Relaxed structures from a DFT study of Cr on Mo's site at the coherent twin boundary on (112) in Mo (Im-3m)

They can include metastable forms and reference structures, such as a clean host or a free molecule. Learned potentials proposed many of the starting structures, and made any amorphous part.

A guest at one site (CrMo167, net moment 1.5 μB), relaxed in r2SCAN with the slip held:
168
Lattice="0 -8.9119 0 8.1861 4.4559 0 0 0 36.1514" pbc="T T T"
Mo 0.908 -6.684 1.24
Mo 3.638 -6.684 1.24
Mo 0.909 -2.228 1.24
Mo 3.637 -2.228 1.239
Mo 6.366 -2.228 1.24
Mo 6.365 2.228 1.24
Mo 0 -4.456 2.527
Mo 2.728 -4.456 2.526
Mo 5.457 -4.455 2.526
Mo 0 0 2.527
Mo 2.728 0 2.526
Mo 5.457 -0.001 2.526
Mo 1.823 -6.684 3.82
Mo 1.825 -2.228 3.819
Mo 4.552 -2.228 3.818
Mo 7.282 -2.228 3.817
Mo 4.551 2.228 3.822
Mo 7.282 2.228 3.816
Mo 0.92 -4.456 5.098
Mo 3.648 -4.459 5.097
Mo 6.379 -4.454 5.097
Mo 0.92 0 5.098
Mo 3.648 0.003 5.097
Mo 6.379 -0.002 5.097
Mo 0.001 -6.684 6.394
Mo 2.714 -6.684 6.394
Mo 2.722 -2.228 6.382
Mo 5.452 -2.228 6.382
Mo 5.459 2.228 6.386
Mo 8.181 2.228 6.383
Mo 1.82 -4.463 7.641
Mo 4.551 -4.459 7.632
Mo 7.291 -4.444 7.644
Mo 1.82 0.007 7.641
Mo 4.551 0.003 7.632
Mo 7.291 -0.012 7.644
Cr 0.884 -6.684 8.986
Mo 3.624 -6.684 8.986
Mo 0.903 -2.228 8.986
Mo 3.641 -2.228 8.986
Mo 6.341 -2.228 8.986
Mo 6.359 2.228 8.986
Mo 1.82 -4.463 10.331
Mo 4.551 -4.459 10.34
Mo 7.291 -4.444 10.328
Mo 1.82 0.007 10.331
Mo 4.551 0.003 10.34
Mo 7.291 -0.012 10.328
Mo 0.001 -6.684 11.578
Mo 2.714 -6.684 11.578
Mo 2.722 -2.228 11.589
Mo 5.452 -2.228 11.59
Mo 5.459 2.228 11.586
Mo 8.181 2.228 11.588
Mo 0.92 -4.456 12.874
Mo 3.648 -4.459 12.875
Mo 6.379 -4.454 12.875
Mo 0.92 0 12.874
Mo 3.648 0.003 12.875
Mo 6.379 -0.002 12.875
Mo 4.551 2.228 14.15
Mo 1.823 -6.684 14.152
Mo 1.825 -2.228 14.153
Mo 4.552 -2.228 14.154
Mo 7.282 -2.228 14.155
Mo 7.282 2.228 14.156
Mo 0 -4.456 15.445
Mo 2.728 -4.456 15.446
Mo 5.457 -4.455 15.446
Mo 0 0 15.445
Mo 2.728 0 15.446
Mo 5.457 -0.001 15.446
Mo 0.908 -6.684 16.732
Mo 3.638 -6.684 16.732
Mo 0.909 -2.228 16.732
Mo 3.637 -2.228 16.733
Mo 6.366 -2.228 16.732
Mo 6.365 2.228 16.732
Mo 1.818 -4.456 18.017
Mo 4.547 -4.456 18.018
Mo 7.276 -4.456 18.018
Mo 1.818 0 18.017
Mo 4.547 0 18.018
Mo 7.276 0 18.018
Mo 0 -6.684 19.303
Mo 2.728 -6.684 19.303
Mo 0 -2.228 19.303
Mo 2.728 -2.228 19.303
Mo 5.457 -2.228 19.303
Mo 5.457 2.228 19.304
Mo 0.91 -4.456 20.591
Mo 3.638 -4.456 20.591
Mo 6.367 -4.456 20.591
Mo 0.91 0 20.591
Mo 3.638 0 20.591
Mo 6.367 0 20.591
Mo 1.814 -6.684 21.882
Mo 1.813 -2.228 21.882
Mo 4.542 -2.228 21.882
Mo 7.271 -2.228 21.882
Mo 4.542 2.228 21.882
Mo 7.271 2.228 21.882
Mo 2.719 -4.456 23.162
Mo 5.447 -4.456 23.162
Mo 8.176 -4.456 23.162
Mo 2.719 0 23.162
Mo 5.447 0 23.162
Mo 8.176 0 23.162
Mo 0.915 -6.684 24.45
Mo 3.644 -6.684 24.45
Mo 0.916 -2.228 24.449
Mo 3.644 -2.228 24.45
Mo 6.373 -2.228 24.45
Mo 6.373 2.228 24.45
Mo 1.815 -4.456 25.704
Mo 4.544 -4.456 25.704
Mo 7.272 -4.456 25.704
Mo 1.815 0 25.704
Mo 4.544 0 25.704
Mo 7.272 0 25.704
Mo 0.013 -6.684 27.062
Mo 2.742 -6.684 27.062
Mo 0.013 -2.228 27.062
Mo 2.742 -2.228 27.062
Mo 5.47 -2.228 27.062
Mo 5.471 2.228 27.062
Mo 1.815 -4.456 28.419
Mo 4.544 -4.456 28.419
Mo 7.272 -4.456 28.419
Mo 1.815 0 28.419
Mo 4.544 0 28.419
Mo 7.272 0 28.419
Mo 0.915 -6.684 29.673
Mo 3.644 -6.684 29.674
Mo 0.916 -2.228 29.674
Mo 3.644 -2.228 29.674
Mo 6.373 -2.228 29.674
Mo 6.373 2.228 29.674
Mo 2.719 -4.456 30.961
Mo 5.447 -4.456 30.961
Mo 8.176 -4.456 30.961
Mo 2.719 0 30.961
Mo 5.447 0 30.961
Mo 8.176 0 30.961
Mo 1.814 -6.684 32.242
Mo 1.813 -2.228 32.241
Mo 4.542 -2.228 32.242
Mo 7.271 -2.228 32.241
Mo 4.542 2.228 32.242
Mo 7.271 2.228 32.241
Mo 0.91 -4.456 33.533
Mo 3.638 -4.456 33.533
Mo 6.367 -4.456 33.533
Mo 0.91 0 33.533
Mo 3.638 0 33.533
Mo 6.367 0 33.533
Mo 0 -6.684 34.821
Mo 2.728 -6.684 34.82
Mo 0 -2.228 34.82
Mo 2.728 -2.228 34.82
Mo 5.457 -2.228 34.82
Mo 5.457 2.228 34.82
Mo 1.818 -4.456 36.106
Mo 4.547 -4.456 36.105
Mo 7.276 -4.456 36.105
Mo 1.818 0 36.106
Mo 4.547 0 36.105
Mo 7.276 0 36.105

A guest at one site (CrMo167, net moment 0.8 μB), relaxed in r2SCAN with the slip held:
168
Lattice="0 -8.9119 0 8.1861 4.4559 0 0 0 36.1514" pbc="T T T"
Mo 0.909 -6.684 1.242
Mo 3.638 -6.684 1.243
Mo 0.909 -2.228 1.242
Mo 3.638 -2.228 1.243
Mo 6.367 -2.228 1.244
Mo 6.367 2.228 1.244
Mo 0 -4.456 2.53
Mo 2.729 -4.456 2.53
Mo 5.459 -4.456 2.53
Mo 0.002 0 2.532
Mo 2.729 0 2.529
Mo 5.457 0 2.532
Mo 1.827 -6.684 3.822
Mo 1.827 -2.228 3.822
Mo 4.554 -2.228 3.823
Mo 7.285 -2.228 3.821
Mo 4.554 2.228 3.823
Mo 7.285 2.228 3.821
Mo 0.923 -4.456 5.101
Mo 3.653 -4.456 5.099
Mo 6.382 -4.456 5.102
Mo 0.928 0 5.108
Mo 3.644 0 5.107
Mo 6.38 0 5.106
Mo 0.008 -6.699 6.389
Mo 2.72 -6.698 6.391
Mo 0.008 -2.213 6.389
Mo 2.72 -2.214 6.391
Mo 5.457 -2.229 6.387
Mo 5.457 2.229 6.387
Mo 1.822 -4.456 7.629
Mo 4.561 -4.456 7.635
Mo 7.322 -4.456 7.641
Cr 1.845 0 7.57
Mo 4.528 0 7.64
Mo 7.282 0 7.639
Mo 0.905 -6.706 8.976
Mo 3.618 -6.697 8.969
Mo 0.905 -2.206 8.976
Mo 3.618 -2.215 8.969
Mo 6.358 -2.23 8.986
Mo 6.358 2.23 8.986
Mo 1.822 -4.456 10.33
Mo 4.538 -4.456 10.34
Mo 7.264 -4.456 10.346
Mo 1.809 0 10.259
Mo 4.563 0 10.342
Mo 7.287 0 10.338
Mo 2.719 -6.693 11.583
Mo 2.719 -2.219 11.583
Mo 5.447 -2.227 11.59
Mo 8.181 -2.23 11.584
Mo 5.447 2.227 11.59
Mo 8.181 2.23 11.584
Mo 0.921 -4.456 12.873
Mo 3.643 -4.456 12.873
Mo 6.373 -4.456 12.878
Mo 0.917 0 12.865
Mo 3.637 0 12.861
Mo 6.379 0 12.877
Mo 1.823 -6.685 14.151
Mo 1.823 -2.227 14.151
Mo 4.551 -2.226 14.153
Mo 7.281 -2.228 14.153
Mo 4.551 2.226 14.153
Mo 7.281 2.228 14.153
Mo -0.001 -4.456 15.445
Mo 2.727 -4.456 15.444
Mo 5.455 -4.456 15.444
Mo 0 0 15.443
Mo 2.726 0 15.443
Mo 5.453 0 15.442
Mo 0.909 -6.684 16.731
Mo 3.637 -6.684 16.732
Mo 0.909 -2.228 16.731
Mo 3.637 -2.228 16.732
Mo 6.367 -2.228 16.732
Mo 6.367 2.228 16.732
Mo 1.82 -4.456 18.018
Mo 4.548 -4.456 18.017
Mo 7.277 -4.456 18.017
Mo 1.82 0 18.016
Mo 4.548 0 18.017
Mo 7.277 0 18.017
Mo 0.002 -6.684 19.303
Mo 2.73 -6.684 19.302
Mo 0.002 -2.228 19.303
Mo 2.73 -2.228 19.302
Mo 5.459 -2.228 19.303
Mo 5.459 2.228 19.303
Mo 0.912 -4.456 20.59
Mo 3.641 -4.456 20.59
Mo 6.37 -4.456 20.59
Mo 0.912 0 20.591
Mo 3.641 0 20.59
Mo 6.37 0 20.59
Mo 1.816 -6.684 21.882
Mo 1.816 -2.228 21.882
Mo 4.545 -2.228 21.882
Mo 7.273 -2.228 21.882
Mo 4.545 2.228 21.882
Mo 7.273 2.228 21.882
Mo 2.721 -4.456 23.162
Mo 5.45 -4.456 23.162
Mo 8.179 -4.456 23.162
Mo 2.721 0 23.162
Mo 5.45 0 23.162
Mo 8.179 0 23.162
Mo 0.918 -6.684 24.45
Mo 0.918 -2.228 24.45
Mo 3.647 -6.684 24.45
Mo 3.647 -2.228 24.45
Mo 6.375 -2.228 24.45
Mo 6.375 2.228 24.45
Mo 1.817 -4.456 25.705
Mo 4.546 -4.456 25.706
Mo 7.275 -4.456 25.705
Mo 1.817 0 25.705
Mo 4.546 0 25.706
Mo 7.275 0 25.705
Mo 0.011 -6.684 27.062
Mo 2.74 -6.684 27.062
Mo 0.011 -2.228 27.062
Mo 2.74 -2.228 27.062
Mo 5.469 -2.228 27.062
Mo 5.469 2.228 27.062
Mo 1.811 -4.456 28.421
Mo 4.539 -4.456 28.421
Mo 7.267 -4.456 28.42
Mo 1.811 0 28.421
Mo 4.539 0 28.421
Mo 7.268 0 28.42
Mo 0.912 -6.684 29.675
Mo 3.641 -6.684 29.675
Mo 0.912 -2.228 29.675
Mo 3.641 -2.228 29.675
Mo 6.369 -2.228 29.675
Mo 6.369 2.228 29.675
Mo 2.715 -4.456 30.963
Mo 5.444 -4.456 30.963
Mo 8.173 -4.456 30.963
Mo 2.715 0 30.963
Mo 5.444 0 30.963
Mo 8.173 0 30.963
Mo 1.811 -6.684 32.244
Mo 1.811 -2.228 32.244
Mo 4.54 -2.228 32.244
Mo 7.268 -2.228 32.243
Mo 4.54 2.228 32.244
Mo 7.268 2.228 32.243
Mo 0.908 -4.456 33.535
Mo 3.636 -4.456 33.535
Mo 6.365 -4.456 33.535
Mo 0.908 0 33.535
Mo 3.636 0 33.535
Mo 6.365 0 33.535
Mo 2.727 -6.684 34.823
Mo 2.727 -2.228 34.823
Mo 5.455 -2.228 34.823
Mo 8.184 -2.228 34.823
Mo 5.455 2.228 34.823
Mo 8.184 2.228 34.823
Mo 1.818 -4.456 36.109
Mo 4.547 -4.456 36.109
Mo 7.275 -4.456 36.109
Mo 1.818 0 36.109
Mo 4.547 0 36.109
Mo 7.275 0 36.109

A guest at one site (CrMo167), relaxed in r2SCAN with the slip held:
168
Lattice="0 -8.9119 0 8.1861 4.4559 0 0 0 36.1514" pbc="T T T"
Mo 0.908 -6.684 1.245
Mo 3.637 -6.684 1.246
Mo 0.91 -2.228 1.243
Mo 3.639 -2.228 1.242
Mo 6.367 -2.228 1.243
Mo 6.367 2.228 1.242
Mo 0 -8.91 2.531
Mo 0 -4.458 2.531
Mo 2.727 -4.456 2.531
Mo 5.459 -4.454 2.53
Mo 2.727 0 2.531
Mo 5.459 -0.002 2.53
Mo 1.816 -6.684 3.829
Mo 1.824 -2.228 3.818
Mo 4.556 -2.228 3.82
Mo 7.292 -2.228 3.841
Mo 4.557 2.228 3.823
Mo 7.286 2.228 3.82
Mo 0.913 -4.475 5.102
Mo 3.648 -4.456 5.096
Mo 6.387 -4.443 5.1
Mo 0.913 0.019 5.102
Mo 3.648 0 5.096
Mo 6.387 -0.013 5.1
Mo 2.696 -6.684 6.377
Mo 2.719 -2.228 6.376
Mo 5.475 -2.228 6.376
Cr 8.179 -2.228 6.363
Mo 5.456 2.228 6.382
Mo 8.178 2.228 6.377
Mo 1.808 -4.471 7.619
Mo 4.552 -4.457 7.626
Mo 7.292 -4.428 7.611
Mo 1.808 0.015 7.619
Mo 4.552 0.001 7.626
Mo 7.292 -0.028 7.611
Mo 0.892 -6.684 8.952
Mo 3.627 -6.684 8.978
Mo 0.895 -2.228 8.974
Mo 3.625 -2.228 8.973
Mo 6.366 -2.228 8.963
Mo 6.358 2.228 8.981
Mo 1.825 -4.458 10.332
Mo 4.554 -4.455 10.336
Mo 7.282 -4.458 10.326
Mo 1.825 0.002 10.332
Mo 4.554 -0.001 10.336
Mo 7.282 0.002 10.326
Mo 2.721 -6.684 11.584
Mo 2.722 -2.228 11.587
Mo 5.453 -2.228 11.587
Mo 8.179 -2.228 11.579
Mo 5.452 2.228 11.587
Mo 8.182 2.228 11.585
Mo 0.919 -4.456 12.873
Mo 3.648 -4.456 12.874
Mo 6.378 -4.456 12.874
Mo 0.919 0 12.873
Mo 3.648 0 12.874
Mo 6.378 0 12.874
Mo 1.823 -6.684 14.152
Mo 1.824 -2.228 14.154
Mo 4.553 -2.228 14.154
Mo 7.282 -2.228 14.154
Mo 4.553 2.228 14.153
Mo 7.282 2.228 14.154
Mo 2.727 -4.456 15.445
Mo 5.456 -4.456 15.445
Mo 2.727 0 15.445
Mo 5.456 0 15.445
Mo 8.185 0 15.445
Mo 8.185 4.456 15.445
Mo 0.909 -6.684 16.733
Mo 3.637 -6.684 16.733
Mo 0.909 -2.228 16.733
Mo 3.637 -2.228 16.733
Mo 6.366 -2.228 16.733
Mo 6.366 2.228 16.733
Mo 1.819 -4.456 18.018
Mo 4.548 -4.456 18.019
Mo 7.276 -4.456 18.018
Mo 1.819 0 18.018
Mo 4.548 0 18.019
Mo 7.276 0 18.018
Mo 0 -6.684 19.304
Mo 2.729 -6.684 19.304
Mo 0 -2.228 19.304
Mo 2.729 -2.228 19.304
Mo 5.458 -2.228 19.304
Mo 5.458 2.228 19.304
Mo 0.91 -4.456 20.592
Mo 3.639 -4.456 20.592
Mo 6.368 -4.456 20.592
Mo 0.91 0 20.592
Mo 3.639 0 20.592
Mo 6.368 0 20.592
Mo 1.814 -6.684 21.883
Mo 1.814 -2.228 21.883
Mo 4.543 -2.228 21.883
Mo 7.271 -2.228 21.883
Mo 4.543 2.228 21.883
Mo 7.271 2.228 21.883
Mo 2.719 -4.456 23.164
Mo 5.447 -4.456 23.164
Mo 8.176 -4.456 23.164
Mo 2.719 0 23.164
Mo 5.447 0 23.164
Mo 8.176 0 23.164
Mo 0.916 -6.684 24.452
Mo 3.644 -6.684 24.452
Mo 0.916 -2.228 24.451
Mo 3.644 -2.228 24.451
Mo 6.373 -2.228 24.451
Mo 6.373 2.228 24.451
Mo 1.815 -4.456 25.706
Mo 4.543 -4.456 25.706
Mo 7.272 -4.456 25.706
Mo 1.815 0 25.706
Mo 4.543 0 25.706
Mo 7.272 0 25.706
Mo 0.011 -6.684 27.064
Mo 2.74 -6.684 27.064
Mo 0.011 -2.228 27.064
Mo 2.74 -2.228 27.064
Mo 5.468 -2.228 27.064
Mo 5.468 2.228 27.064
Mo 1.814 -4.456 28.422
Mo 4.543 -4.456 28.422
Mo 7.271 -4.456 28.422
Mo 1.814 0 28.422
Mo 4.543 0 28.422
Mo 7.271 0 28.422
Mo 0.915 -6.684 29.677
Mo 3.644 -6.684 29.677
Mo 0.915 -2.228 29.676
Mo 3.644 -2.228 29.676
Mo 6.372 -2.228 29.676
Mo 6.372 2.228 29.676
Mo 2.718 -4.456 30.964
Mo 5.447 -4.456 30.964
Mo 8.175 -4.456 30.964
Mo 2.718 0 30.964
Mo 5.447 0 30.964
Mo 8.175 0 30.964
Mo 1.813 -6.684 32.244
Mo 1.813 -2.228 32.244
Mo 4.542 -2.228 32.244
Mo 7.271 -2.228 32.244
Mo 4.542 2.228 32.244
Mo 7.271 2.228 32.244
Mo 0.91 -4.456 33.536
Mo 3.639 -4.456 33.536
Mo 6.367 -4.456 33.536
Mo 0.91 0 33.536
Mo 3.639 0 33.536
Mo 6.367 0 33.536
Mo 0.001 -6.684 34.824
Mo 2.729 -6.684 34.824
Mo 0.001 -2.228 34.824
Mo 2.729 -2.228 34.824
Mo 5.458 -2.228 34.824
Mo 5.458 2.228 34.824
Mo 1.819 -4.456 36.109
Mo 4.548 -4.456 36.11
Mo 7.277 -4.456 36.109
Mo 1.819 0 36.109
Mo 4.548 0 36.11
Mo 7.277 0 36.109

A guest at one site (CrMo167), relaxed in r2SCAN with the slip held:
168
Lattice="0 -8.9119 0 8.1861 4.4559 0 0 0 36.1514" pbc="T T T"
Cr 0.908 -6.684 1.23
Mo 3.612 -6.684 1.233
Mo 0.909 -2.228 1.233
Mo 3.635 -2.228 1.23
Mo 6.392 -2.228 1.232
Mo 6.369 2.228 1.235
Mo 0.006 -8.891 2.503
Mo 0.006 -4.477 2.503
Mo 2.716 -4.469 2.507
Mo 5.457 -4.456 2.513
Mo 2.716 0.014 2.507
Mo 5.457 0 2.513
Mo 1.814 -6.684 3.778
Mo 1.819 -2.228 3.8
Mo 4.548 -2.228 3.797
Mo 7.29 -2.228 3.787
Mo 4.548 2.228 3.801
Mo 7.28 2.228 3.802
Mo 0.917 -4.458 5.076
Mo 3.644 -4.458 5.078
Mo 6.377 -4.456 5.076
Mo 0.917 0.002 5.076
Mo 3.644 0.002 5.078
Mo 6.377 0 5.076
Mo 2.72 -6.684 6.365
Mo 2.721 -2.228 6.365
Mo 5.452 -2.228 6.361
Mo 8.18 -2.228 6.362
Mo 5.449 2.228 6.366
Mo 8.178 2.228 6.365
Mo 1.822 -4.456 7.619
Mo 4.551 -4.456 7.618
Mo 7.28 -4.456 7.619
Mo 1.822 0 7.619
Mo 4.551 0 7.618
Mo 7.28 0 7.619
Mo 0.899 -6.684 8.977
Mo 3.628 -6.684 8.976
Mo 0.9 -2.228 8.977
Mo 3.629 -2.228 8.976
Mo 6.357 -2.228 8.976
Mo 6.357 2.228 8.976
Mo 1.825 -4.456 10.335
Mo 4.554 -4.456 10.334
Mo 7.282 -4.456 10.335
Mo 1.825 0 10.335
Mo 4.554 0 10.334
Mo 7.282 0 10.335
Mo 2.723 -6.684 11.589
Mo 2.724 -2.228 11.59
Mo 5.452 -2.228 11.589
Mo 8.181 -2.228 11.589
Mo 5.452 2.228 11.589
Mo 8.181 2.228 11.589
Mo 0.92 -4.456 12.877
Mo 3.649 -4.456 12.877
Mo 6.377 -4.456 12.877
Mo 0.92 0 12.877
Mo 3.649 0 12.877
Mo 6.377 0 12.877
Mo 1.824 -6.684 14.158
Mo 1.824 -2.228 14.158
Mo 4.553 -2.228 14.158
Mo 7.282 -2.228 14.158
Mo 4.553 2.228 14.158
Mo 7.282 2.228 14.158
Mo -0.001 -4.456 15.449
Mo 2.728 -4.456 15.449
Mo 5.457 -4.456 15.449
Mo -0.001 0 15.449
Mo 2.728 0 15.449
Mo 5.457 0 15.449
Mo 0.909 -6.684 16.737
Mo 3.638 -6.684 16.737
Mo 0.909 -2.228 16.737
Mo 3.638 -2.228 16.737
Mo 6.366 -2.228 16.737
Mo 6.366 2.228 16.737
Mo 1.819 -4.456 18.023
Mo 4.548 -4.456 18.023
Mo 7.276 -4.456 18.023
Mo 1.819 0 18.023
Mo 4.548 0 18.023
Mo 7.276 0 18.023
Mo 0 -6.684 19.308
Mo 2.729 -6.684 19.308
Mo 0 -2.228 19.308
Mo 2.729 -2.228 19.308
Mo 5.458 -2.228 19.308
Mo 5.458 2.228 19.308
Mo 0.91 -4.456 20.596
Mo 3.639 -4.456 20.596
Mo 6.368 -4.456 20.596
Mo 0.91 0 20.596
Mo 3.639 0 20.596
Mo 6.368 0 20.596
Mo 1.814 -6.684 21.888
Mo 1.814 -2.228 21.888
Mo 4.542 -2.228 21.888
Mo 7.271 -2.228 21.888
Mo 4.542 2.228 21.888
Mo 7.271 2.228 21.888
Mo 2.718 -4.456 23.168
Mo 5.447 -4.456 23.168
Mo 8.176 -4.456 23.168
Mo 2.718 0 23.168
Mo 5.447 0 23.168
Mo 8.176 0 23.168
Mo 0.915 -6.684 24.456
Mo 3.644 -6.684 24.456
Mo 0.915 -2.228 24.456
Mo 3.644 -2.228 24.456
Mo 6.372 -2.228 24.456
Mo 6.372 2.228 24.456
Mo 1.814 -4.456 25.711
Mo 4.542 -4.456 25.711
Mo 7.271 -4.456 25.711
Mo 1.814 0 25.711
Mo 4.542 0 25.711
Mo 7.271 0 25.711
Mo 0.01 -6.684 27.069
Mo 2.739 -6.684 27.068
Mo 0.01 -2.228 27.069
Mo 2.739 -2.228 27.068
Mo 5.467 -2.228 27.069
Mo 5.467 2.228 27.068
Mo 1.815 -4.456 28.426
Mo 4.544 -4.456 28.426
Mo 7.272 -4.456 28.426
Mo 1.815 0 28.426
Mo 4.544 0 28.426
Mo 7.272 0 28.426
Mo 0.917 -6.684 29.681
Mo 3.645 -6.684 29.682
Mo 0.916 -2.228 29.681
Mo 3.645 -2.228 29.681
Mo 6.374 -2.228 29.682
Mo 6.373 2.228 29.682
Mo 2.72 -4.456 30.969
Mo 5.449 -4.456 30.97
Mo 8.178 -4.456 30.969
Mo 2.72 0 30.969
Mo 5.449 0 30.97
Mo 8.178 0 30.969
Mo 1.816 -2.228 32.249
Mo 4.545 -2.228 32.248
Mo 7.274 -2.228 32.249
Mo 7.273 2.228 32.248
Mo 1.814 -6.684 32.251
Mo 4.543 2.228 32.252
Mo 0.912 -4.458 33.542
Mo 3.639 -4.456 33.541
Mo 6.372 -4.454 33.54
Mo 0.912 0.002 33.542
Mo 3.639 0 33.541
Mo 6.372 -0.002 33.54
Mo 0.011 -6.684 34.848
Mo 2.721 -6.684 34.838
Mo 0.005 -2.228 34.825
Mo 2.73 -2.228 34.823
Mo 5.462 -2.228 34.825
Mo 5.462 2.228 34.828
Mo 1.811 -4.477 36.116
Mo 4.547 -4.456 36.106
Mo 7.288 -4.443 36.111
Mo 1.811 0.021 36.116
Mo 4.547 0 36.106
Mo 7.288 -0.013 36.111

A guest at one site (CrMo167), relaxed in r2SCAN with the slip held:
168
Lattice="0 -8.9119 0 8.1861 4.4559 0 0 0 36.1514" pbc="T T T"
Mo 0.916 -6.705 1.217
Mo 3.626 -6.697 1.221
Mo 0.916 -2.207 1.217
Mo 3.626 -2.215 1.221
Mo 6.367 -2.228 1.226
Mo 6.367 2.228 1.226
Mo 2.723 -4.456 2.509
Mo 5.452 -4.456 2.506
Mo 0.008 0 2.497
Mo 2.717 0 2.487
Mo 5.452 0 2.51
Mo 8.184 0 2.511
Mo 1.822 -6.686 3.797
Mo 1.822 -2.226 3.797
Mo 4.549 -2.226 3.799
Mo 7.281 -2.228 3.797
Mo 4.549 2.226 3.799
Mo 7.281 2.228 3.797
Mo 0.917 -4.456 5.078
Mo 3.646 -4.456 5.078
Mo 6.377 -4.456 5.075
Mo 0.919 0 5.076
Mo 3.646 0 5.077
Mo 6.374 0 5.079
Mo 2.721 -6.684 6.366
Mo 2.721 -2.228 6.366
Mo 5.45 -2.228 6.365
Mo 8.179 -2.228 6.365
Mo 5.45 2.228 6.365
Mo 8.179 2.228 6.365
Mo 1.823 -4.456 7.62
Mo 4.552 -4.456 7.62
Mo 7.281 -4.456 7.62
Mo 1.823 0 7.619
Mo 4.551 0 7.62
Mo 7.28 0 7.62
Mo 0.899 -6.684 8.978
Mo 3.629 -6.684 8.978
Mo 0.899 -2.228 8.978
Mo 3.629 -2.228 8.978
Mo 6.357 -2.228 8.978
Mo 6.357 2.228 8.978
Mo 1.825 -4.456 10.336
Mo 4.553 -4.456 10.336
Mo 7.282 -4.456 10.336
Mo 1.825 0 10.335
Mo 4.553 0 10.336
Mo 7.282 0 10.336
Mo 2.723 -6.684 11.591
Mo 2.723 -2.228 11.591
Mo 5.452 -2.228 11.591
Mo 8.181 -2.228 11.591
Mo 5.452 2.228 11.591
Mo 8.181 2.228 11.591
Mo 0.92 -4.456 12.879
Mo 3.649 -4.456 12.879
Mo 6.377 -4.456 12.879
Mo 0.92 0 12.878
Mo 3.649 0 12.878
Mo 6.377 0 12.879
Mo 1.824 -6.684 14.159
Mo 1.824 -2.228 14.159
Mo 4.553 -2.228 14.159
Mo 7.282 -2.228 14.159
Mo 4.553 2.228 14.159
Mo 7.282 2.228 14.159
Mo -0.001 -4.456 15.451
Mo 2.728 -4.456 15.451
Mo 5.457 -4.456 15.451
Mo -0.001 0 15.451
Mo 2.728 0 15.451
Mo 5.457 0 15.451
Mo 0.909 -6.684 16.738
Mo 3.638 -6.684 16.738
Mo 0.909 -2.228 16.738
Mo 3.638 -2.228 16.738
Mo 6.366 -2.228 16.738
Mo 6.366 2.228 16.738
Mo 1.819 -4.456 18.024
Mo 4.548 -4.456 18.024
Mo 7.277 -4.456 18.024
Mo 1.819 0 18.024
Mo 4.548 0 18.024
Mo 7.277 0 18.024
Mo 0 -6.684 19.309
Mo 2.729 -6.684 19.309
Mo 0 -2.228 19.309
Mo 2.729 -2.228 19.309
Mo 5.458 -2.228 19.309
Mo 5.458 2.228 19.309
Mo 0.91 -4.456 20.597
Mo 3.639 -4.456 20.597
Mo 6.368 -4.456 20.597
Mo 0.91 0 20.597
Mo 3.639 0 20.597
Mo 6.368 0 20.597
Mo 1.814 -6.684 21.889
Mo 1.814 -2.228 21.889
Mo 4.542 -2.228 21.889
Mo 7.271 -2.228 21.889
Mo 4.542 2.228 21.889
Mo 7.271 2.228 21.889
Mo 2.718 -4.456 23.169
Mo 5.447 -4.456 23.169
Mo 8.176 -4.456 23.169
Mo 2.718 0 23.169
Mo 5.447 0 23.169
Mo 8.176 0 23.169
Mo 0.915 -6.684 24.457
Mo 3.644 -6.684 24.457
Mo 0.915 -2.228 24.457
Mo 3.644 -2.228 24.457
Mo 6.372 -2.228 24.457
Mo 6.372 2.228 24.457
Mo 1.813 -4.456 25.712
Mo 4.542 -4.456 25.712
Mo 7.271 -4.456 25.712
Mo 1.813 0 25.712
Mo 4.542 0 25.712
Mo 7.271 0 25.712
Mo 0.01 -6.684 27.07
Mo 2.739 -6.684 27.07
Mo 0.01 -2.228 27.07
Mo 2.739 -2.228 27.07
Mo 5.467 -2.228 27.07
Mo 5.467 2.228 27.07
Mo 1.815 -4.456 28.428
Mo 4.544 -4.456 28.427
Mo 7.273 -4.456 28.428
Mo 1.816 0 28.428
Mo 4.544 0 28.428
Mo 7.272 0 28.428
Mo 0.917 -6.684 29.682
Mo 3.646 -6.684 29.683
Mo 0.917 -2.228 29.682
Mo 3.646 -2.228 29.683
Mo 6.374 -2.228 29.683
Mo 6.374 2.228 29.683
Mo 2.721 -4.456 30.97
Mo 5.45 -4.456 30.969
Mo 8.179 -4.456 30.97
Mo 2.72 0 30.972
Mo 5.447 0 30.973
Mo 8.178 0 30.969
Mo 7.276 -2.23 32.249
Mo 7.276 2.23 32.249
Mo 1.816 -6.686 32.251
Mo 1.816 -2.226 32.251
Mo 4.543 -2.228 32.251
Mo 4.543 2.228 32.251
Mo 0.916 -4.456 33.539
Mo 3.64 -4.456 33.536
Mo 6.373 -4.456 33.538
Mo 6.373 0 33.542
Mo 0.921 0 33.56
Mo 3.631 0 33.551
Mo 0.012 -6.697 34.827
Mo 2.722 -6.705 34.831
Mo 0.012 -2.215 34.827
Mo 2.722 -2.207 34.831
Mo 5.457 -2.228 34.821
Mo 5.457 2.228 34.821
Mo 1.819 -4.456 36.1
Mo 4.545 -4.456 36.097
Mo 7.302 -4.456 36.099
Cr 1.819 0 36.1
Mo 4.522 0 36.1
Mo 7.279 0 36.102
